{"formula": "L21 AuAgZn2", "xc": "r²SCAN", "density of states within about 0.2 eV of the Fermi level [states/eV per atom]": 0.227, "mean Fermi velocity [10⁵ m/s]": 14.89, "Drude plasma energy (mean over directions) [eV]": 9.272, "resistivity times mean free path, ρλ (mean over directions) [10⁻¹⁶ Ω m²]": 8.580}
{"formula": "palladium telluride PdTe2", "sg": "Pnnm, orthorhombic", "xc": "optB88-vdW", "density of states within about 0.2 eV of the Fermi level [states/eV per atom]": 0.552}
{"formula": "Mo3AsP2", "sg": "P-6m2, hexagonal", "case": "in the Ta3AsP2 lattice", "xc": "r2SCAN+SOC", "density of states within about 0.2 eV of the Fermi level [states/eV per atom]": 0.468}
{"formula": "CsCl-type LiPd", "xc": "GGA-PBEsol", "density of states within about 0.2 eV of the Fermi level [states/eV per atom]": 0.356, "mean Fermi velocity [10⁵ m/s]": 7.571}
{"formula": "BaAsF", "sg": "Cmcm", "case": "+2% biaxial strain in the (001) plane, other dimensions held", "xc": "HSE06", "remark": "doubtful", "density of states within about 0.2 eV of the Fermi level [states/eV per atom]": 0.162}
{"formula": "NbVAu2", "sg": "P4/mmm", "xc": "optB88-vdW", "density of states within about 0.2 eV of the Fermi level [states/eV per atom]": 1.207, "mean Fermi velocity [10⁵ m/s]": 3.372}
{"formula": "calcium platinum phosphide CaPtP", "sg": "P6_3/mmc, hexagonal", "xc": "rev-vdW-DF2", "density of states within about 0.2 eV of the Fermi level [states/eV per atom]": 0.527}
{"formula": "lutetium iridium silicide LuIrSi3", "sg": "I4mm, tetragonal", "xc": "vdW-DF-cx", "density of states within about 0.2 eV of the Fermi level [states/eV per atom]": 0.268}
{"formula": "tungsten titanium nitride W3TiN4", "sg": "P3m1, trigonal", "xc": "HSE06", "density of states within about 0.2 eV of the Fermi level [states/eV per atom]": 0.354}
{"formula": "intermetallic SrCaPtZn", "sg": "F-43m, cubic", "xc": "LAK", "density of states within about 0.2 eV of the Fermi level [states/eV per atom]": 0.662, "mean Fermi velocity [10⁵ m/s]": 6.614}
{"formula": "Ta2Nb2CN", "sg": "P3m1, trigonal", "case": "ε_biax = +2% in the (11-20) plane", "xc": "r2SCAN+SOC", "density of states within about 0.2 eV of the Fermi level [states/eV per atom]": 0.396, "energy relative to the unstrained cell [meV/atom]": 16.91, "mean in-plane stress, positive in tension [GPa]": 9.517}
{"formula": "intermetallic VCr2", "sg": "Fd-3m, cubic", "xc": "LDA", "density of states within about 0.2 eV of the Fermi level [states/eV per atom]": 1.337}